DFT results

When the reaction Ru(Me-amd)2(CO)2* + H* → Ru(Me-amd)(CO)2* + HMe-amd* on Ru/Si-terminated CsCl-type RuSi(110) (HMe-amd: N,N'-dimethylacetamidine, Me-amd: N,N'-dimethylacetamidinate) is calculated with rev-vdW-DF2 (remark: the saddle is only one stage's, and another may be higher; the barrier may be far too high, as the path may not begin at the reactant's lowest pose; DFT didn't follow the whole path), the ΔZPE‡ (forward) is -0.11 eV.
We ran DFT (r2SCAN) on near-interface trivalent silicon (two Si back bonds, one O back bond), HfSiO<sub>4</sub> on Si(001) (0.6 Å into the Si from interface 2, the lower (001) face of Si against HfSiO4, total charge 0, reaction: Si-H → bare Si + H on a nearby anion) (remark: one path at one site in one model; only H's modes are counted, with one too many at the saddle; the same calculation in HSE06 missed its lab check) and found that its zero-point vibrational energy (ZPVE) correction to the forward barrier height, with H is 0.047 eV, its ZPE correction to the forward barrier (D) is 0.033 eV, its ZPVE correction to the reverse reaction barrier with H is -0.046 eV, its ZPE(transition state) − ZPE(final state) for deuterium is -0.032 eV, its change in reaction energy due to zero-point energy, for hydrogen is 0.093 eV and its change in reaction energy due to zero-point energy, deuterated is 0.065 eV.